Calculated properties

a-InZnO (In:Zn = 5:1), O atom (bonded to 3 In and 1 Zn at 2.06 to 2.23 Å), non-defective cell, melt-quench realization 6 by HSE06 on r2SCAN geometries (remark: such values missed their lab check; a learned potential made the glass) → nuclear quadrupole coupling constant C_Q of ¹⁷O 2.57 MHz
In-Ga-Zn oxide (amorphous, 3:2:1 metal atomic ratio), O atom (bonded to 2 Ga and 1 Zn; to 1 In, 2 Ga and 1 Zn without the defect; 1.67 Å from the defect) at an O vacancy holding two H (charge +2; as one H on metal and a hydroxyl; the missing O was bonded to 2 In, 1 Ga and 1 Zn; nearest metals Zn at 1.8 Å, Ga at 1.9 Å, In at 2.8 Å, In at 2.8 Å and In at 3.2 Å) by DFT-r2SCAN (remark: such values missed their lab check; a learned potential made the glass) → nuclear quadrupole coupling constant C_Q of ¹⁷O -4.08 MHz, electric field gradient asymmetry parameter 0.76
a-InZnO (In:Zn = 1:3), O atom (bonded to 2 In and 2 Zn; 3.20 Å from the defect) at interstitial H (charge -1; as H on metal; nearest metals Zn at 1.6 Å, Zn at 1.9 Å, In at 2.2 Å, Zn at 3.0 Å and Zn at 3.1 Å) by DFT-r2SCAN (remark: such values missed their lab check; a learned potential made the glass; usually not the lowest form at this charge) → nuclear quadrupole coupling constant C_Q of ¹⁷O 1.69 MHz, electric field gradient asymmetry parameter 0.28
a-GaZnO (Ga:Zn = 5:1), O atom (bonded to 2 Ga and 1 Zn; 3.68 Å from the defect) at interstitial H (charge +1; as a hydroxyl; nearest metals Ga at 2.4 Å, Ga at 2.4 Å, Ga at 2.4 Å, Ga at 2.5 Å and Ga at 2.9 Å) by DFT-r2SCAN (remark: such values missed their lab check; a learned potential made the glass) → nuclear quadrupole coupling constant C_Q of ¹⁷O 5.58 MHz, electric field gradient asymmetry parameter 0.60
amorphous Ga-Zn oxide (Ga:Zn = 1:1), O atom (bonded to 2 Ga and 1 Zn; 2.98 Å from the defect) at an O vacancy (charge 0; the missing O was bonded to 1 Ga and 2 Zn; nearest metals Ga at 1.5 Å, Zn at 1.6 Å, Zn at 1.8 Å, Zn at 2.9 Å and Zn at 3.8 Å) by HSE06 on r2SCAN geometries (remark: such values missed their lab check; a learned potential made the glass) → nuclear quadrupole coupling constant C_Q of ¹⁷O 5.34 MHz
a-InGaO (In:Ga = 2:1), O atom (bonded to 2 In and 1 Ga; 3.32 Å from the defect) at an O vacancy (charge 0; the missing O was bonded to 2 In and 1 Ga; nearest metals In at 1.7 Å, In at 1.9 Å, Ga at 2.0 Å, In at 3.6 Å and In at 3.8 Å) by DFT-r2SCAN (remark: such values missed their lab check; a learned potential made the glass) → nuclear quadrupole coupling constant C_Q of ¹⁷O 4.94 MHz, electric field gradient asymmetry parameter 0.71
amorphous In-Zn oxide (In:Zn = 2:1), O atom (bonded to 2 In and 1 Zn; to 2 In and 2 Zn without the defect; 3.45 Å from the defect) at interstitial H (charge -1; as H on metal; nearest metals In at 2.0 Å, In at 2.1 Å, In at 2.8 Å, In at 3.0 Å and Zn at 3.0 Å) by DFT-r2SCAN (remark: such values missed their lab check; a learned potential made the glass; usually not the lowest form at this charge; includes a lasting rearrangement of the glass) → nuclear quadrupole coupling constant C_Q of ¹⁷O 3.22 MHz, electric field gradient asymmetry parameter 0.22
amorphous Ga-Zn oxide (Ga:Zn = 2:1), O atom (bonded to 3 Ga; 3.43 Å from the defect) at an O vacancy (charge 0; the missing O was bonded to 2 Ga and 1 Zn; nearest metals Ga at 1.4 Å, Zn at 1.7 Å, Ga at 1.8 Å, Zn at 3.3 Å and Ga at 3.5 Å) by DFT-r2SCAN (remark: such values missed their lab check; a learned potential made the glass) → nuclear quadrupole coupling constant C_Q of ¹⁷O 5.77 MHz, electric field gradient asymmetry parameter 0.39
a-InZnO (In:Zn = 1:2), O atom (bonded to 1 In and 3 Zn; 3.14 Å from the defect) at an O vacancy holding two H (charge +2; as one H on metal and a hydroxyl; the missing O was bonded to 1 In and 3 Zn; nearest metals Zn at 1.7 Å, In at 1.9 Å, Zn at 2.2 Å, Zn at 2.7 Å and In at 3.3 Å) by LAK on r2SCAN geometries (remark: such values missed their lab check; a learned potential made the glass) → nuclear quadrupole coupling constant C_Q of ¹⁷O -1.38 MHz
a-InGaO (In:Ga = 1:2), O atom (bonded to 3 Ga at 1.84 to 1.96 Å), non-defective cell, melt-quench realization 8 by HSE06 on r2SCAN geometries (remark: such values missed their lab check; a learned potential made the glass) → nuclear quadrupole coupling constant C_Q of ¹⁷O 6.11 MHz
a-GaZnO (Ga:Zn = 1:5), O atom (bonded to 1 Ga and 2 Zn; 3.67 Å from the defect) at an O vacancy (charge +2; the missing O was bonded to 2 Ga and 1 Zn; nearest metals Ga at 1.9 Å, Zn at 2.2 Å, Zn at 3.3 Å, Zn at 3.5 Å and Zn at 3.5 Å) by LAK on r2SCAN geometries (remark: such values missed their lab check; a learned potential made the glass; includes a lasting rearrangement of the glass) → nuclear quadrupole coupling constant C_Q of ¹⁷O 4.88 MHz
a-InGaO (In:Ga = 1:5), O atom (bonded to 3 Ga at 1.83 to 1.90 Å), non-defective cell, melt-quench realization 4 by HSE06 on r2SCAN geometries (remark: such values missed their lab check; a learned potential made the glass) → nuclear quadrupole coupling constant C_Q of ¹⁷O 6.13 MHz
In-Ga-Zn oxide (amorphous, 2:1:2 metal atomic ratio), O atom (bonded to 2 In, 1 Ga and 1 Zn at 1.97 to 2.40 Å), non-defective cell, melt-quench realization 5 by HSE06 on r2SCAN geometries (remark: such values missed their lab check; a learned potential made the glass) → nuclear quadrupole coupling constant C_Q of ¹⁷O 2.55 MHz
amorphous In-Ga-Zn oxide (In:Ga:Zn = 2:3:1), O atom (bonded to 2 Ga and 1 Zn at 1.88 to 1.98 Å), defect-free, quenched sample 8 by DFT-r2SCAN (remark: such values missed their lab check; a learned potential made the glass) → nuclear quadrupole coupling constant C_Q of ¹⁷O 5.25 MHz, electric field gradient asymmetry parameter 0.39
In-Ga-Zn oxide (amorphous, 1:3:6 metal atomic ratio), O atom (bonded to 1 In, 1 Ga and 1 Zn; 1.51 Å from the defect) at interstitial H (charge +1; as a hydroxyl; nearest metals Ga at 2.4 Å, Ga at 2.5 Å, Zn at 2.6 Å, Zn at 2.7 Å and Ga at 2.9 Å) by LAK on r2SCAN geometries (remark: such values missed their lab check; a learned potential made the glass) → nuclear quadrupole coupling constant C_Q of ¹⁷O 3.69 MHz
non-crystalline Ga2O3, O atom (bonded to 3 Ga; 2.66 Å from the defect) at an O vacancy holding one H (charge -1; as H on metal; the missing O was bonded to 3 Ga; nearest metals Ga at 1.9 Å, Ga at 2.0 Å, Ga at 2.2 Å, Ga at 3.0 Å and Ga at 3.2 Å) by LAK on r2SCAN geometries (remark: such values missed their lab check; a learned potential made the glass; metals trap two of the electrons) → nuclear quadrupole coupling constant C_Q of ¹⁷O 5.94 MHz